We ran r2SCAN on RuSbTe in Pmn21 and found that its bare plasma frequency ωpl is 2.82 eV, its root-mean-square Fermi velocity is 3.83 ×10⁵ m/s, its ρ0λ product is 24.2 ×10⁻¹⁶ Ω m², its minimum plasma energy ħω_p is 2.33 eV, its largest principal plasma frequency is 3.14 eV and its electrical resistivity times electron mean free path (ρ·λ) for transport along the best axis is 18.2 ×10⁻¹⁶ Ω m².
We ran r²SCAN+rVV10 on AlAs2CsK2 in No. 72 and found that its effective mass of holes in the a direction is 0.49 m_0, its hole effective mass along [001] is 0.72 m_0 and its mh* along b is 4.0 m_0.
When Ga3LaRu2 in No. 63 is calculated with r2SCAN, the formation energy is -0.54 eV per atom.
We ran r2SCAN on AgLa3 in No. 123 and found that its La 5d partial density of states at the Fermi level per eV per La atom is 1.38, its La 4f partial density of states at the Fermi level per eV per La atom is 0.14 and its Ag 4d partial density of states at the Fermi level per eV per Ag atom is 0.070.
We ran r2SCAN on TiAgAl2 in P4/mmm and found that its bare plasma frequency ωpl is 4.54 eV, its root-mean-square Fermi velocity is 5.24 ×10⁵ m/s, its ρ0λ product is 13.6 ×10⁻¹⁶ Ω m², its minimum plasma energy ħω_p is 4.16 eV, its largest principal plasma frequency is 5.22 eV and its electrical resistivity times electron mean free path (ρ·λ) for transport along the best axis is 9.96 ×10⁻¹⁶ Ω m².
When Bi2CaIn2 in No. 63 is calculated with r²SCAN+rVV10, the unscreened Drude plasma energy is 5.00 eV, the lowest of the three principal unscreened plasma energies is 2.91 eV, the lowest volume plasmon energy Ep is 12.64 eV, the plasmonic quality factor −ε1/ε2 at 633 nm is 0.64, the solar absorptance of an opaque sample is 27 % and the daylight transmittance of a 10 nm film is 18 %.
When CuFeMnTe4 in No. 91 is calculated with r2SCAN, the absolute value of the spin moment μS at the Mn site (SOC included) is 3.91 Bohr magnetons, the absolute value of the spin moment μS at the Fe site (SOC included) is 2.82 Bohr magnetons and the net spin moment μS from a spin-orbit calculation is 6.17 μB per formula unit.
When Br9Cr2LiRb3 in No. 164 is calculated with HSE06, the calculated bandgap energy is 0.38 eV.
We ran r²SCAN+U on BaMn(CO3)2 in R-3 and found that its in-plane electron effective mass m*ab is 0.91 m_0 and its electron effective mass me* along the c direction is 1.6 m_0.
We ran r2SCAN on Co5Rh2 in No. 15 and found that its formation energy is 0.02 eV per atom.
When Sc3Se6Y in No. 11 is calculated with r2SCAN, the electron occupation of the 4d subshell per yttrium atom is 1.8, the electron occupation of the 3d subshell per scandium atom is 1.6, the electron occupation of the 4p subshell per selenium atom is 4.7 and the VBM-referenced center of mass of the occupied Se 4p partial DOS is -2.62 eV.
We ran HSE06 on LaAg2PuO2Te2 in P4mm and found that its calculated minimum direct band gap is 2.19 eV.